DFT results

NH₃* → NH₂* + H* on Rh(111) precovered with 11.9 F/nm², cell cross-section 1.01 nm^2 / harmonic transition-state theory on optB88-vdW//rev-vdW-DF2 (remark: the same calculation in rev-vdW-DF2 missed its lab check on clean surfaces' barriers; the layer rearranges into a higher form than its reference, and a lower one may exist) / log10 of the site-normalized backward rate constant in s⁻¹ at unit coverages, 300 °C 9.8